Computed values

| Formula | Space group | Case | Theory | Remark | Top optical phonon [cm⁻¹] |
|---|---|---|---|---|---|
| MgCo2O3 | P3m1 | - | rigid-ion Morse (force field) | without LO-TO splitting | 668 |
| GaB3As2Sb2 | P3m1, #156 | - | SevenNet-0 (machine-learned potential) | without LO-TO splitting | 603 |
| TaMn6Al3As3 | P-6m2 | - | PET-OMat-S (machine-learned potential) | without LO-TO splitting | 434 |
| NbSnS4 | - | isolated sheet | CHGNet 0.3.0 (machine-learned potential) | without LO-TO splitting | 301 |
| TiSi | Cmmm, #65 | under uniaxial strain of -2.4% in the [001] direction, other dimensions fixed | PET-MAD-S 1.6 (machine-learned potential) | without LO-TO splitting | 390 |
| GaAlSb2 | P3m1 | +2% biaxial strain in the (11-20) plane | PBEsol | without LO-TO splitting | 303 |
| In2SbAs | P-4m2, #115 | uniaxially strained by +3% along [001] | r²SCAN | without LO-TO splitting | 203 |
| Ag4AlVO6 | F222, #22 | - | SevenNet-l3i5 (machine-learned potential) | without LO-TO splitting | 608 |
| HgCd3S2Te2 | P3m1, #156 | - | PET-OMat-S (machine-learned potential) | without LO-TO splitting | 256 |
| TiMoRe2 | Fm-3m, #225 | -3% equibiaxial strain in (110), other strain components zero | PBE | without LO-TO splitting | 314 |
| KLaZr2O6 | Amm2 | - | MACE-MPA-0 (machine-learned potential) | without LO-TO splitting | 753 |
| Cu2ZnSiO4 | P-3m1 | - | rigid-ion Morse (force field) | without LO-TO splitting | 1098 |